First-principles data

InAlP<sub>2</sub> (#115), Ce substitutional on Al (Ce<sub>Al</sub>) by DFT (r2SCAN) -> Bader charge of the Ce atom in charge state +1 1.75 e, Bader charge of the Ce atom in charge state 0 1.68 e
the reaction SiH2I2* → SiH2I* + I* on Si-terminated NbSi2(10-12) precovered with 3.9 N(CH3)2 per nm², 1.53 nm² cell by rev-vdW-DF2 (remark: this method missed its lab check on clean surfaces' barriers; the layer rearranges into a higher form than its reference, and a lower one may exist; only an estimate, as no saddle converged; it binds differently on the clean surface) -> change in apparent activation energy relative to the clean surface, both measured from the gas phase 1.90 eV
V_O + 2H defect close to the β-Ga<sub>2</sub>O<sub>3</sub>(-201)/amorphous Al<sub>2</sub>O<sub>3</sub> interface, 0.7 Å into the a-Al<sub>2</sub>O<sub>3</sub> from interface 2 by DFT (r2SCAN) (remark: one site in one model; the passivant doesn't stay bonded at the defect; its depth differs with its charge; the same calculation in HSE06 missed its lab check) -> (+4/+2) charge transition level above the VBM of β-Ga<sub>2</sub>O<sub>3</sub> 2.07 eV
aqueous oxidation of the Si-H bond of SiH3-H by peracetic acid with HF, 3 extra waters included explicitly, relative to the preassociated etchant at 1 M, single-step oxidation path by ωB97M-V/SMD//B3LYP-D4 (remark: this method missed its lab check) -> overall free-energy barrier ΔG‡ (25 °C, largest climb from the reactants or any earlier minimum) 139.7 kJ/mol, log10 of the reaction rate per bond in 1/s from the Eyring equation at 25 °C with the preassociated etchant complex at 1 M -11.7
(10-10) surface of GaN with one NH<sub>2</sub> group bonded to each outermost gallium and one hydrogen atom to each outermost nitrogen, band of the antisymmetric N-H stretch of weakly hydrogen-bonded NH2 bonded to Ga (6 modes per cell), simulation cell of 1.0 nm² by r2SCAN+rVV10 (remark: not checked against measurements) -> infrared intensity I<sub>⊥</sub> (per cell, field perpendicular to the surface plane) 0.4 km/mol
clean Al(111) surface, band of the Al-N stretch of N bonded to Al and two C (mixed with the symmetric N-C stretch of CH3 bonded to N; one mode per cell) at the reacting site after the step SiMe3(NMe2) → SiMe3* + NMe2*, simulation cell of 1.1 nm² by DFT-PBEsol (remark: not checked against measurements; the product may have lower forms) -> infrared intensity I<sub>⊥</sub> (per cell, field perpendicular to the surface plane) 1.3 km/mol
gaseous GaBr3(OMe2), name: tribromo(dimethyl ether)gallium by binary-encounter-Bethe (BEB) theory on G0W0 levels//ωB97X-D3(BJ) (remark: not checked against measurements) -> k<sub>iz</sub> (Maxwellian, T<sub>e</sub> = 2 eV) 7e-16 m³/s, k<sub>iz</sub> (Maxwellian, T<sub>e</sub> = 3 eV) 5.7e-15 m³/s, k<sub>iz</sub> (Maxwellian, T<sub>e</sub> = 5 eV) 3.6e-14 m³/s, k<sub>iz</sub> (Maxwellian, T<sub>e</sub> = 10 eV) 1.7e-13 m³/s
Si<sub>2</sub>Cl<sub>6</sub>* → SiCl<sub>2</sub>SiCl<sub>3</sub>* + Cl* on Ni-precovered, Si-terminated NiSi<sub>2</sub>(111) (15.6 Ni/nm²), A = 1.15 nm² by RPBE//rev-vdW-DF2 (remark: the saddle is mainly another motion than the bond's breaking) -> energy of the activated complex relative to the reactant in the gas phase 0.90 eV
the reaction Rh(EtCp)(chd)* → Rh(cyclo[CH2CHCHCHCHCH])(EtCp)* + H* on Rh(111) precovered with 1.3 (EtCp) per nm², 1.57 nm² cell, chd: 1,3-cyclohexadiene by RPBE//rev-vdW-DF2 (remark: any barrier to entering the layer is left out) -> energy of the activated complex relative to the reactant in the gas phase 1.64 eV
180° domain wall of (010) orientation in HfO<sub>2</sub> in its polar orthorhombic Pca2_1 structure, unflipped tetragonal pattern, half-cell-shifted polar layers, under 0% (a) and +3% (b) strain orthogonal to the polar axis by HSE06 on r2SCAN+rVV10 geometries (remark: not checked against measurements) -> areal energy barrier for the whole domain wall to move by one step, oxygen not leaving its cation tetrahedron 6.7 mJ/m²
TaN/o-Hf<sub>0.5</sub>Zr<sub>0.5</sub>O<sub>2</sub>/TaN stack in short circuit ((001)-oriented Pca2_1 film, Ta-terminated (111) electrodes), 8 cation planes thick, ordered alloy, rock-salt TaN strained to fit the film, abrupt single-domain model, polarization counted from cubic fluorite, with 1 O added for each outermost cation at its top interface, at the bottom electrode by r2SCAN+rVV10 (remark: this method missed its lab check; an electrode reconstructed; includes any change in the interface's bonding) -> electron barrier with polarization pointing away from the electrode minus that with it pointing toward the electrode -0.78 eV, screening length λ<sub>eff</sub> -0.060 angstrom
amorphous Al<sub>2</sub>O<sub>3</sub> with an amorphous HfO<sub>2</sub> overlayer, O atom (bonded to 3 Al at 1.80 to 1.82 Å; 2.4 Å from the defect's centre; 3.9 Å into the amorphous Al2O3 from the other interface) at an O vacancy (charge 0; 5.1 Å into the amorphous Al2O3 from the interface) in a stack by PBEsol ΔSCF on HSE06 geometries (remark: atoms' shifts narrowly missed their lab check; one small model of the interface) -> XPS binding-energy shift of O 1s from the same atom's defect-free value 0.10 eV, initial-state contribution to the O 1s core-level shift relative to the same atom without the defect 0.32 eV, final-state component of the O 1s CLS vs. the same atom in the defect-free cell -0.22 eV
reaction Ir(C2H4)2(Cp)* → Ir(C2H4)2* + (Cp)* on Ir(111) precovered with 1.9 (Cp) per nm², A = 1.61 nm² by rev-vdW-DF2 (remark: this method missed its lab check on clean surfaces' barriers; the layer has a lower arrangement that the search missed; the path may rise further; only an estimate, as no saddle converged) -> E<sub>a</sub> from the adsorbed reactant 1.02 eV
Ga<sub>2</sub>O<sub>3</sub> with an amorphous structure, O atom (bonded to 3 Ga; 3.01 Å from the defect) at an O vacancy holding one H (charge +1; as H on metal; the missing O was bonded to 3 Ga; nearest metals Ga at 1.7 Å, Ga at 1.9 Å, Ga at 2.8 Å, Ga at 2.9 Å and Ga at 3.2 Å) by DFT (r2SCAN) (remark: not checked against measurements; a learned potential made the glass; without the cell's charged background, about 0.2 eV higher per unit of positive charge; with the core hole its sign may differ) -> O 1s binding energy shift in the initial-state approximation, relative to the O mean in the pristine film -0.43 eV, ΔE<sub>B</sub>(O 1s, initial state) with respect to the same site in the defect-free cell 0.06 eV
H_i in a-In-Si-O (In:Si = 5:1), -1 charge state, H–In bond lengths 1.88 Å and 1.91 Å, shortest H···O distance 2.57 Å by DFT (r2SCAN) (remark: a learned potential made the glass; this method's wavenumbers just missed their lab check) -> highest harmonic wavenumber of H 1530 cm⁻¹, Bader charge of H -0.45 e
aqueous cleavage of the Si-O bond of Si(OSi(OH)3)F2-OSi(OH)3 (a cluster model of SiO2) by acid hydrolysis with H3O⁺, with 3 extra explicit water molecules and 1 M etchant, via an associative route by PBE0-D3(BJ)/SMD//B3LYP-D4 (remark: this method missed its lab check; the change with temperature is unreliable; probably too high, as the hydronium must stay beside the bond) -> common logarithm of the transition-state theory (TST) rate per bond per second in 1 molar etchant at 80 °C -0.5, common logarithm of the transition-state theory (TST) rate per bond per second in 1 molar etchant at 160 °C 0.1
bare Co(0001), reaction TiCl4 → TiCl3* + Cl* (dissociative adsorption), 0.84 nm² cell by r2SCAN+rVV10 -> q<sub>Bader</sub> of the reacting Co atom at the TS -0.01 e, q<sub>Bader</sub> of the reacting Ti atom at the TS 1.60 e, q<sub>Bader</sub> of the reacting Cl atom at the TS -0.61 e
(OH + H)/Si(100)-(2×1) (one pair per dimer, all OH on one side of the row), F atom (bonded to Si of the surface; one of 3 alike) of reacted ClF3 (split into Cl (on Si) and 3 × F (on Si)), coverage = 0.85/nm2 by PBEsol ΔSCF on r2SCAN+rVV10 geometries (remark: not checked against measurements; the surface is metastable, as it has a lower form; other products may be lower) -> E<sub>B</sub>(F 1s) minus mean E<sub>B</sub> of the 3 F bonded to Cl in gaseous ClF<sub>3</sub> -3.60 eV
low quartz (SiO<sub>2</sub>), N–Li complex (N<sub>O</sub>–Li<sub>i</sub>), charge +1, spin 1/2, about C1 symmetry, nucleus: O with 2 Si at 1.59 to 1.62 Å, 2.71 Å from the atom with the most spin by DD-PBE0 on HSE06 geometries -> isotropic part of the ¹⁷O hyperfine tensor -5.13 MHz, A<sub>dip</sub>(¹⁷O) (A∥ = A<sub>iso</sub> + 2A_dip) -3.08 MHz, ¹⁷O nuclear quadrupole coupling e²Qq/h -5.29 MHz, site spin magnetisation (Voronoi-cell integration) 0.015 electrons
ferroelectric t-PbTiO<sub>3</sub>(001) (P4mm) between (001)-oriented platinum plates with no voltage across them, 17 cation planes thick, ending in PbO, fcc Pt strained to fit the film, abrupt single-domain model, with Ba in place of all the outermost cations at its top interface, at the top electrode by PBEsol on r2SCAN+rVV10 geometries (remark: the same calculation in r2SCAN+rVV10 missed its lab check; carriers spilled into the film in r2SCAN+rVV10, so barriers and fields reflect a pinned band edge, not the interface; includes any change in the interface's bonding) -> electron barrier with polarization pointing away from the electrode minus that with it pointing toward the electrode 1.41 eV
wurtzite ZnO with Cd on 8.33% of the cation sites, (0001) film at -2% biaxial strain, one quasi-random Zn44Cd4O48 cell, lowest unconstrained path found for polarization reversal in 48 formula units by r2SCAN+rVV10 (remark: not checked against measurements) -> transition-state energy for polarization switching, relative to the initial polar state 73.2 meV per formula unit
otherwise clean c(4×4)α-reconstructed GaAs(001), reaction Cl* → Cl(g) (desorption of a radical) at a surface Ga atom, a neighbouring As bears nothing, the dimer is the middle one of its block, 1.28 nm² cell by RPBE//r2SCAN+rVV10 (remark: not checked against measurements) -> desorption energy (E<sub>des</sub>) 2.92 eV
3C-SiC (F-43m) with Se on 3.12% of the C sites (1.5×10²¹ cm⁻³), periodic array of neutral dopants, at the undoped r2SCAN lattice, no spin-orbit coupling by HSE06 on r2SCAN geometries (remark: not checked against measurements) -> scattering potential of the dopant for conduction electrons (product of cell volume and r.m.s. matrix element, wave vector change 1.44 Å⁻¹, 0.00 eV from the band edge) 180 eV Å³
Mo-substituted ZnO (P63mc, Zn-site dopant fraction 6.25%, dopant concentration 2.6×10²¹ cm⁻³), dopants neutral and periodically arranged, cell fixed at undoped r2SCAN, Wyckoff site symmetry m, no SOC by HSE06 on r2SCAN geometries (remark: not checked against measurements; another form is close in energy, and other methods may prefer it) -> theoretical centroid of the lowest majority-spin in-gap impurity band above the VBM 1.33 eV, theoretical onset of the lowest majority-spin impurity band in the gap relative to E<sub>VBM</sub> 1.20 eV, theoretical upper edge of the lowest majority-spin in-gap impurity band above the VBM 1.47 eV, occupancy f of the lowest majority-spin impurity band (IB) in the gap 100 %, Mo contribution to the lowest impurity band within the band gap, majority-spin channel 74 %, Mo-neighbor share of the lowest majority-spin in-gap impurity band 17 %
the product complex of the gas-phase ligand exchange InH2F + BH3 → InH3 + BH2F, singlet by ωB97X-D3(BJ) -> r_In–F (bond cleaved in the reaction) 2.19 angstrom, Mayer bond order (MBO) of the In–F bond cleaved during the reaction 0.30, r_B–H (bond cleaved in the reaction) 1.33 angstrom, Mayer bond order (MBO) of the B–H bond cleaved during the reaction 0.61, separation of the indium and hydrogen atoms between which the reaction forms a bond 1.93 angstrom, Mayer bond order (MBO) of the In–H bond created during the reaction 0.36
combined attack by H<sub>3</sub>PO<sub>4</sub>(aq) and H<sub>3</sub>O⁺(aq) on the SiON model cluster Si(NH<sub>2</sub>)<sub>2</sub>(OH)-OSiH<sub>3</sub> with rupture of the Si–O bond, with 3 extra water molecules treated explicitly, 1 mol L⁻¹ preassembled etchant, via an associative pathway by PBE0-D3(BJ)/SMD//B3LYP-D4 (remark: this method missed its lab check; in ωB97M-V/SMD it lies below a neighboring minimum, so is no barrier from that side) -> ΔG(isolated reactants → H-transfer TS4) at 25 °C -36.1 kJ/mol, free energy of the sixth TS referenced to infinitely separated reactants (H transfer) at 25 °C -79.5 kJ/mol, Gibbs free energy of TS7 relative to the free reactants at 25 °C (H transfer) -62.3 kJ/mol
a bilayer of ZrSSe (S-Zr-Se from the bottom) on GaSe in AbbA BcA stacking, sites lettered from the bottom, anions in capitals, strained to a common lattice by HSE06 on r2SCAN+rVV10 geometries (remark: not checked against measurements) -> theoretical band-gap energy 1.27 eV
one adsorbed Re atom on an Mo(110) substrate by r2SCAN+rVV10 (remark: this method missed its lab check on metal adatoms) -> adsorption energy relative to the free atom (negative = bound) -6.488 eV
polar Pca2₁ phase of Hf<sub>0.25</sub>Zr<sub>0.75</sub>O<sub>2</sub> with 6.25 cat.% Ca and compensating vacancies on 3.12% of O sites, zero stress, one Zr<sub>23</sub>Hf<sub>7</sub>Ca<sub>2</sub>O<sub>62</sub> SQS supercell, coherent switching, oxygen moving across the cation planes, Pbcm pathway by DFT (LDA) (remark: the same calculation in r2SCAN+rVV10 missed its lab check; real films switch at far lower fields) -> intrinsic coercive field from the maximum slope of the switching path, forward 17.5 MV/cm, intrinsic coercive field from the maximum slope of the switching path, backward 17.4 MV/cm
gas-phase dissociative electron attachment e⁻ + GaMe3(OMe2) → GaMe3⁻ + Me2O by CCSD(T)//ωB97X-D3(BJ) (remark: not checked against measurements) -> thermodynamic threshold (T = 0 K) 0.70 eV
amorphous mixed oxide of indium, gallium and zinc in the atomic proportions 3:2:1, H atom (of a hydroxyl; nearest O at 1.002 and 1.54 Å; its O has Ga at 1.90 Å (which has 5 O), Zn at 1.95 Å (4 O), In at 2.65 Å (6 O)) at interstitial H (charge -1; as a hydroxyl; nearest metals Ga at 2.4 Å, Ga at 2.5 Å, Zn at 2.5 Å, In at 2.7 Å and In at 2.7 Å) by HSE06 on r2SCAN geometries (remark: such values missed their lab check, which had only other elements; a learned potential made the glass; it may ionize in a larger cell; metals trap two of the electrons, and in HSE06 such forms are almost never as stable as charge +1) -> C_Q(²H) 0.179 MHz, η (EFG) 0.12
the aqueous cleavage of the Si-H bond of Si(OH)3-H by HF2⁻ with NH4⁺, 3 further explicit waters, etchant at 1 mol/L, its parts already together, associative path by LC-ωPBE-D3(BJ)/SMD//B3LYP-D4 (remark: this method missed its lab check; the change with temperature is unreliable) -> log10 of the reaction rate per bond in 1/s from the Eyring equation at 80 °C with the preassociated etchant complex at 1 M 1.3